Simulation summary

formula & method & remark & result \\
\hline
La2O3–TiO2–SiO2 glass (42.9 mol% La2O3, 50 mol% TiO2, 7.1 mol% SiO2) & r²SCAN+rVV10 & a learned potential made the glass & vibrational specific heat (harmonic, T = 100 K) 0.189 J/g·K; vibrational specific heat (harmonic, T = 150 K) 0.274 J/g·K; vibrational specific heat (harmonic, T = 200 K) 0.335 J/g·K; vibrational specific heat (harmonic, T = 250 K) 0.379 J/g·K; vibrational specific heat (harmonic, T = 300 K) 0.411 J/g·K; vibrational specific heat (harmonic, T = 400 K) 0.451 J/g·K \\
As14Te74Se12 glass (at.%) & r²SCAN+rVV10 & a learned potential made the glass & vibrational specific heat (harmonic, T = 100 K) 0.179 J/g·K; vibrational specific heat (harmonic, T = 150 K) 0.198 J/g·K; vibrational specific heat (harmonic, T = 200 K) 0.206 J/g·K; vibrational specific heat (harmonic, T = 250 K) 0.210 J/g·K; vibrational specific heat (harmonic, T = 300 K) 0.212 J/g·K; vibrational specific heat (harmonic, T = 400 K) 0.215 J/g·K \\
TiO2–Ta2O5 glass (85.7 mol% TiO2, 14.3 mol% Ta2O5) & r²SCAN+rVV10 & a learned potential made the glass & vibrational specific heat (harmonic, T = 100 K) 0.186 J/g·K; vibrational specific heat (harmonic, T = 150 K) 0.293 J/g·K; vibrational specific heat (harmonic, T = 200 K) 0.379 J/g·K; vibrational specific heat (harmonic, T = 250 K) 0.444 J/g·K; vibrational specific heat (harmonic, T = 300 K) 0.493 J/g·K; vibrational specific heat (harmonic, T = 400 K) 0.556 J/g·K \\
amorphous As26Se46Te28 & r²SCAN+rVV10 & a learned potential made the glass & vibrational specific heat (harmonic, T = 500 K) 0.268 J/g·K; vibrational specific heat (harmonic, T = 600 K) 0.270 J/g·K \\
TiO2–Bi2O3–TeO2 glass (67.8 mol% TiO2, 9.3 mol% Bi2O3, 23 mol% TeO2) & r²SCAN+rVV10 & a learned potential made the glass & vibrational specific heat (harmonic, T = 100 K) 0.191 J/g·K; vibrational specific heat (harmonic, T = 150 K) 0.284 J/g·K; vibrational specific heat (harmonic, T = 200 K) 0.356 J/g·K; vibrational specific heat (harmonic, T = 250 K) 0.410 J/g·K; vibrational specific heat (harmonic, T = 300 K) 0.449 J/g·K; vibrational specific heat (harmonic, T = 400 K) 0.500 J/g·K \\
ZnO-In2O3-SnO2 glass (molar ratio 62.5:25:12.5) & r²SCAN+rVV10 & a learned potential made the glass & vibrational specific heat (harmonic, T = 100 K) 0.192 J/g·K; vibrational specific heat (harmonic, T = 150 K) 0.274 J/g·K; vibrational specific heat (harmonic, T = 200 K) 0.336 J/g·K; vibrational specific heat (harmonic, T = 250 K) 0.380 J/g·K; vibrational specific heat (harmonic, T = 300 K) 0.412 J/g·K; vibrational specific heat (harmonic, T = 400 K) 0.450 J/g·K \\
Si0.82B0.18O1.27N0.42 glass & r²SCAN+rVV10 & a learned potential made the glass; the cells have voids & vibrational specific heat (harmonic, T = 100 K) 0.231 J/g·K; vibrational specific heat (harmonic, T = 150 K) 0.384 J/g·K; vibrational specific heat (harmonic, T = 200 K) 0.519 J/g·K; vibrational specific heat (harmonic, T = 250 K) 0.636 J/g·K; vibrational specific heat (harmonic, T = 300 K) 0.737 J/g·K; vibrational specific heat (harmonic, T = 400 K) 0.892 J/g·K \\
non-crystalline W58Ni28Si14 (at.%) & r2SCAN & a learned potential made the glass & vibrational specific heat (harmonic, T = 500 K) 0.191 J/g·K; vibrational specific heat (harmonic, T = 600 K) 0.192 J/g·K \\
amorphous Al39Hf25Sr21Y15 oxide & r²SCAN+rVV10 & a learned potential made the glass & vibrational specific heat (harmonic, T = 100 K) 0.173 J/g·K; vibrational specific heat (harmonic, T = 150 K) 0.258 J/g·K; vibrational specific heat (harmonic, T = 200 K) 0.326 J/g·K; vibrational specific heat (harmonic, T = 250 K) 0.378 J/g·K; vibrational specific heat (harmonic, T = 300 K) 0.417 J/g·K; vibrational specific heat (harmonic, T = 400 K) 0.468 J/g·K \\
amorphous Ge35Sb32Te33 & r²SCAN+rVV10 & a learned potential made the glass & vibrational specific heat (harmonic, T = 500 K) 0.231 J/g·K; vibrational specific heat (harmonic, T = 600 K) 0.232 J/g·K \\
Si86N14 glass (ρ = 2.564 g/cm³) & r²SCAN+rVV10 & a learned potential made the glass & vibrational specific heat (harmonic, T = 500 K) 0.850 J/g·K; vibrational specific heat (harmonic, T = 600 K) 0.879 J/g·K \\
TiO2-GeO2 glass (molar ratio 90:10) & r²SCAN+rVV10 & a learned potential made the glass & vibrational specific heat (harmonic, T = 500 K) 0.795 J/g·K; vibrational specific heat (harmonic, T = 600 K) 0.826 J/g·K \\
Ge24Se60S16 glass (at.%) & r²SCAN+rVV10 & a learned potential made the glass & vibrational specific heat (harmonic, T = 100 K) 0.226 J/g·K; vibrational specific heat (harmonic, T = 150 K) 0.278 J/g·K; vibrational specific heat (harmonic, T = 200 K) 0.306 J/g·K; vibrational specific heat (harmonic, T = 250 K) 0.322 J/g·K; vibrational specific heat (harmonic, T = 300 K) 0.331 J/g·K; vibrational specific heat (harmonic, T = 400 K) 0.342 J/g·K \\
non-crystalline Co60Al11B29 (at.%) & r2SCAN & a learned potential made the glass & vibrational specific heat (harmonic, T = 500 K) 0.554 J/g·K; vibrational specific heat (harmonic, T = 600 K) 0.567 J/g·K \\
HfO2–Lu2O3 glass (84.4 mol% HfO2, 15.6 mol% Lu2O3) & r²SCAN+rVV10 & a learned potential made the glass & vibrational specific heat (harmonic, T = 100 K) 0.118 J/g·K; vibrational specific heat (harmonic, T = 150 K) 0.171 J/g·K; vibrational specific heat (harmonic, T = 200 K) 0.213 J/g·K; vibrational specific heat (harmonic, T = 250 K) 0.243 J/g·K; vibrational specific heat (harmonic, T = 300 K) 0.266 J/g·K; vibrational specific heat (harmonic, T = 400 K) 0.294 J/g·K \\
amorphous Ca60Al20Ga20 & r2SCAN & a learned potential made the glass & vibrational specific heat (harmonic, T = 100 K) 0.408 J/g·K; vibrational specific heat (harmonic, T = 150 K) 0.486 J/g·K; vibrational specific heat (harmonic, T = 200 K) 0.521 J/g·K; vibrational specific heat (harmonic, T = 250 K) 0.539 J/g·K; vibrational specific heat (harmonic, T = 300 K) 0.550 J/g·K; vibrational specific heat (harmonic, T = 400 K) 0.560 J/g·K \\
Ta50B22N28 glass (at.%) & r2SCAN & a learned potential made the glass & vibrational specific heat (harmonic, T = 500 K) 0.231 J/g·K; vibrational specific heat (harmonic, T = 600 K) 0.239 J/g·K \\
Si53N26O8H13 glass (at.%, ρ = 2.185 g/cm³) & r²SCAN+rVV10 & a learned potential made the glass & vibrational specific heat (harmonic, T = 100 K) 0.251 J/g·K; vibrational specific heat (harmonic, T = 150 K) 0.418 J/g·K; vibrational specific heat (harmonic, T = 200 K) 0.559 J/g·K; vibrational specific heat (harmonic, T = 250 K) 0.675 J/g·K; vibrational specific heat (harmonic, T = 300 K) 0.768 J/g·K; vibrational specific heat (harmonic, T = 400 K) 0.901 J/g·K \\
non-crystalline Co64Fe26B10 (at.%) & r2SCAN & a learned potential made the glass; some cells are partly ordered & vibrational specific heat (harmonic, T = 100 K) 0.235 J/g·K; vibrational specific heat (harmonic, T = 150 K) 0.323 J/g·K; vibrational specific heat (harmonic, T = 200 K) 0.371 J/g·K; vibrational specific heat (harmonic, T = 250 K) 0.400 J/g·K; vibrational specific heat (harmonic, T = 300 K) 0.417 J/g·K; vibrational specific heat (harmonic, T = 400 K) 0.437 J/g·K \\
Ge5As11Se84 glass (at.%) & r²SCAN+rVV10 & a learned potential made the glass & vibrational specific heat (harmonic, T = 100 K) 0.227 J/g·K; vibrational specific heat (harmonic, T = 150 K) 0.267 J/g·K; vibrational specific heat (harmonic, T = 200 K) 0.287 J/g·K; vibrational specific heat (harmonic, T = 250 K) 0.297 J/g·K; vibrational specific heat (harmonic, T = 300 K) 0.304 J/g·K; vibrational specific heat (harmonic, T = 400 K) 0.310 J/g·K \\
non-crystalline Fe67B26P7 (at.%) & r2SCAN & a learned potential made the glass & vibrational specific heat (harmonic, T = 500 K) 0.546 J/g·K; vibrational specific heat (harmonic, T = 600 K) 0.558 J/g·K \\
non-crystalline Fe69Ti14P17 (at.%) & r2SCAN & a learned potential made the glass; some cells are partly ordered & vibrational specific heat (harmonic, T = 100 K) 0.257 J/g·K; vibrational specific heat (harmonic, T = 150 K) 0.351 J/g·K; vibrational specific heat (harmonic, T = 200 K) 0.402 J/g·K; vibrational specific heat (harmonic, T = 250 K) 0.430 J/g·K; vibrational specific heat (harmonic, T = 300 K) 0.448 J/g·K; vibrational specific heat (harmonic, T = 400 K) 0.466 J/g·K \\
amorphous Si77Ca23 oxynitride with 52% N & r²SCAN+rVV10 & a learned potential made the glass & vibrational specific heat (harmonic, T = 100 K) 0.231 J/g·K; vibrational specific heat (harmonic, T = 150 K) 0.381 J/g·K; vibrational specific heat (harmonic, T = 200 K) 0.508 J/g·K; vibrational specific heat (harmonic, T = 250 K) 0.616 J/g·K; vibrational specific heat (harmonic, T = 300 K) 0.705 J/g·K; vibrational specific heat (harmonic, T = 400 K) 0.838 J/g·K \\
Ga8Ge14Te78 glass (at.%) & r²SCAN+rVV10 & a learned potential made the glass & vibrational specific heat (harmonic, T = 100 K) 0.175 J/g·K; vibrational specific heat (harmonic, T = 150 K) 0.195 J/g·K; vibrational specific heat (harmonic, T = 200 K) 0.204 J/g·K; vibrational specific heat (harmonic, T = 250 K) 0.208 J/g·K; vibrational specific heat (harmonic, T = 300 K) 0.210 J/g·K; vibrational specific heat (harmonic, T = 400 K) 0.213 J/g·K \\